First-principles data

Ca3Mg2Al (P4/mmm), (110) surface, 10.8 Å film by r2SCAN+rVV10 -> density of states within about 0.2 eV of the Fermi energy 0.756 states/eV per atom